Computed values

Task: estimate the DFT-HSE06 result for interstitial Ta in β-Si3N4 (P63/m) (charge +3, spin 1, about S6 symmetry, nucleus: N with 3 Si at 1.78 to 1.80 Å and 1 Ta at 2.34 Å, 2.34 Å from the atom with the most spin, mean of 6 alike).
Answer: isotropic part of the nitrogen-14 hyperfine tensor -1.05 MHz, ¹⁴N anisotropic hyperfine constant b (A∥ = a + 2b) -0.38 MHz, ¹⁴N NQCC -0.90 MHz, asymmetry parameter of the electric-field-gradient (EFG) tensor 0.37, Voronoi spin population of the atom 0.027 electrons and PAW-sphere s spin population of the atom -0.001 electrons